According to DFT (PBEsol), the band of the Si-H stretch of SiH bonded to three Si (one mode per cell) at the reacting site before the step O-H* + HfCl4 → O-HfCl3* + HCl on Si(100)-(2×1), with one OH and one H on each dimer, and every OH on the same side of the row (1.2 nm² cell) has a mean length of the bonds involved in the stretch of 1.507 angstrom. At the r2SCAN+rVV10 level, the band of the C-C stretch of CH3 bonded to C (mixed with the N-C stretch of CH3 bonded to N; one mode per cell) at the reacting site before the step O-H* + O-Hf(NEtMe)3* → (O)2Hf(NEtMe)2* + HNEtMe (earlier: Hf(NEtMe)4 binds at O-H and loses NEtMe as HNEtMe) on amorphous SiO2 with a surface OH density of 4.1 nm⁻² (lateral cell size 1.5 nm²) (remark: one small patch, and a learned potential made the glass) shows a mean length of the bonds involved in the stretch of 1.516 angstrom, a longitudinal Cartesian force constant between the bonded atoms of 19.4 eV/Å² and a band composition (share of the assigned motion) of 34 %. According to DFT (PBEsol), the band of the antisymmetric N-H stretch of NH2 bonded to Si (one mode per cell) at the reacting site after the step Mo(CO)6 → Mo(CO)5* + CO on (0001) surface of β-Si3N4 bearing 6.0 NH2 and 6.0 NH per square nanometer (lateral cell size 1.5 nm²) (remark: the product may have lower forms) has a mean length of the bonds involved in the stretch of 1.023 angstrom.